DFT results

CsAuAs4O6 (P6/mmm) | vdW-DF3-opt2 | theoretical density 5.30 g/cm3 | E_hull (compound itself excluded from the hull) 61 meV atom⁻¹
strontium chromite (P4/mmm) | r2SCAN+U | theoretical density 5.59 g/cm3
LuAuO4 (Cmmm) | r2SCAN+rVV10 | theoretical density 9.57 g/cm3 | atomisation energy per atom 4.84 eV atom⁻¹
Cs3Sc(AsO4)2 (P-3m1) | r²SCAN | theoretical density 4.78 g/cm3 | E_hull (compound itself excluded from the hull) -19 meV atom⁻¹ | atomisation energy per atom 4.63 eV atom⁻¹
Cu2GaAlSe4 (I-4) | r2SCAN+rVV10 | theoretical density 5.23 g/cm3 | E_hull (compound itself excluded from the hull) 1 meV atom⁻¹ | atomisation energy per atom 3.88 eV atom⁻¹
DyRhSi (Pnma) | r²SCAN | theoretical density 9.12 g/cm3 | E_hull (compound itself excluded from the hull) -10 meV atom⁻¹ | electronic DOS g(EF) 0.43 per eV per atom
TbNiAl4 (Cmcm) | r²SCAN | theoretical density 5.28 g/cm3 | E_hull (compound itself excluded from the hull) -7 meV atom⁻¹ | electronic DOS g(EF) 0.33 per eV per atom
NdPt3Si (P4mm) | r²SCAN | theoretical density 13.77 g/cm3 | E_hull (compound itself excluded from the hull) -39 meV atom⁻¹ | electronic DOS g(EF) 0.50 per eV per atom
cadmium tellurate (P21/c) | r2SCAN+rVV10 | theoretical density 6.78 g/cm3 | atomisation energy per atom 3.78 eV atom⁻¹
LaPd2Si2 (I4/mmm) | r²SCAN | theoretical density 7.41 g/cm3 | E_hull (compound itself excluded from the hull) -44 meV atom⁻¹ | atomisation energy per atom 5.25 eV atom⁻¹ | electronic DOS g(EF) 0.46 per eV per atom
NaYMgCl6 (C2) | r2SCAN+rVV10 | theoretical density 2.45 g/cm3 | atomisation energy per atom 4.09 eV atom⁻¹
distrontium cerate (Pbam) | r²SCAN | theoretical density 5.51 g/cm3 | E_hull (compound itself excluded from the hull) -36 meV atom⁻¹ | atomisation energy per atom 6.04 eV atom⁻¹
Ni12Sn3Te2 (Cmmm) | r²SCAN | theoretical density 9.25 g/cm3 | E_hull (compound itself excluded from the hull) 26 meV atom⁻¹ | atomisation energy per atom 4.26 eV atom⁻¹ | electronic DOS g(EF) 0.37 per eV per atom
KBeAs (P4/nmm) | r2SCAN+rVV10 | theoretical density 3.27 g/cm3 | atomisation energy per atom 3.10 eV atom⁻¹
TiGeSb (P4/nmm) | r²SCAN | theoretical density 7.13 g/cm3 | E_hull (compound itself excluded from the hull) -3 meV atom⁻¹ | atomisation energy per atom 4.15 eV atom⁻¹ | electronic DOS g(EF) 0.41 per eV per atom
Mo2O5Cl2 (C2/m) | r2SCAN+D4 | theoretical density 3.49 g/cm3 | E_hull (compound itself excluded from the hull) 9 meV atom⁻¹
antifluorite potassium oxide | r²SCAN | theoretical density 2.43 g/cm3 | E_hull (compound itself excluded from the hull) -194 meV atom⁻¹ | atomisation energy per atom 2.68 eV atom⁻¹ [experiment: density 2.32 g/cm³ (CaF2 type), cohesive energy 2.73 eV per atom]
Pb3GeO5 (P21) | r²SCAN | theoretical density 8.29 g/cm3 | E_hull (compound itself excluded from the hull) -3 meV atom⁻¹ | atomisation energy per atom 4.42 eV atom⁻¹
MgH2F4 (Pnnm) | r2SCAN+rVV10 | theoretical density 2.37 g/cm3 | E_hull (compound itself excluded from the hull) 21 meV atom⁻¹ | atomisation energy per atom 4.03 eV atom⁻¹
Pd4P (Cmmm) | r²SCAN | theoretical density 10.09 g/cm3 | E_hull (compound itself excluded from the hull) -1 meV atom⁻¹ | atomisation energy per atom 4.38 eV atom⁻¹ | electronic DOS g(EF) 0.39 per eV per atom [experiment: Pd4P (amorphous): density 10.22 g/cm³]
AcCuGe (P63/mmc) | r²SCAN | theoretical density 8.38 g/cm3 | E_hull (compound itself excluded from the hull) -60 meV atom⁻¹ | atomisation energy per atom 4.44 eV atom⁻¹ | electronic DOS g(EF) 0.19 per eV per atom
thallium(I) sulfide (P-3m1) | r2SCAN+rVV10 | theoretical density 8.13 g/cm3 | E_hull (compound itself excluded from the hull) 18 meV atom⁻¹ | atomisation energy per atom 2.99 eV atom⁻¹ | electronic DOS g(EF) 0.06 per eV per atom [experiment: Tl2S (R-3): cohesive energy 2.52 eV per atom (heats of formation); Tl2S (carlinite, R-3): density 8.55 g/cm³ (calculated from X-ray cell)]
Cs4Bi5Te10 (R-3m) | r²SCAN | theoretical density 6.17 g/cm3 | E_hull (compound itself excluded from the hull) 51 meV atom⁻¹ | atomisation energy per atom 2.55 eV atom⁻¹ | electronic DOS g(EF) 0.30 per eV per atom
rubidium hexafluoroantimonate (R-3) | r2SCAN+rVV10 | theoretical density 4.35 g/cm3 | E_hull (compound itself excluded from the hull) -271 meV atom⁻¹ | atomisation energy per atom 3.95 eV atom⁻¹
Sr2Al12H (Pm), NM calculation | r²SCAN | theoretical density 2.90 g/cm3 | atomisation energy per atom 3.36 eV atom⁻¹ | electronic DOS g(EF) 0.281 per eV per atom
Th2N2Se (P-3m1) | r2SCAN+rVV10 | theoretical density 9.42 g/cm3 | E_hull (compound itself excluded from the hull) -299 meV atom⁻¹ | atomisation energy per atom 7.24 eV atom⁻¹ [experiment: density 9.43 g/cm³ (Ce2O2S type, X-ray density, X-ray diffraction)]
BaZn2O3 (Immm) | r²SCAN | theoretical density 6.59 g/cm3 | E_hull (compound itself excluded from the hull) 23 meV atom⁻¹ | atomisation energy per atom 4.28 eV atom⁻¹
calcium silicon nitride (P212121) | GGA-PBEsol | theoretical density 3.38 g/cm3
ThPd3 (Pm-3m) | r²SCAN | theoretical density 12.36 g/cm3 | E_hull (compound itself excluded from the hull) 42 meV atom⁻¹ | atomisation energy per atom 5.46 eV atom⁻¹ | electronic DOS g(EF) 0.39 per eV per atom
BaIrAl (P4/nmm), no spin | r²SCAN | theoretical density 7.56 g/cm3 | atomisation energy per atom 4.86 eV atom⁻¹ | electronic DOS g(EF) 0.451 per eV per atom
SrLu4Rh5 (P4/mmm) | GGA-PBE | theoretical density 10.87 g/cm3 | E_hull (compound itself excluded from the hull) 23 meV atom⁻¹ | atomisation energy per atom 5.46 eV atom⁻¹ | electronic DOS g(EF) 0.39 per eV per atom
LaIrGe (P4/nmm) | r2SCAN+rVV10 | theoretical density 10.27 g/cm3 | atomisation energy per atom 6.16 eV atom⁻¹ | electronic DOS g(EF) 0.457 per eV per atom